Q: What does r2SCAN+rVV10 give for the neutral point defect V_Se in Rb2HgSe2 in Pbam, orthorhombic?
A: The vacancy-induced Δμ_tot is 0.00 μ_B.

Q: What does r²SCAN give for the neutral point defect V_Ni in SrNi3 in R-3m, rhombohedral?
A: The vacancy-induced Δμ_tot is -0.02 μ_B.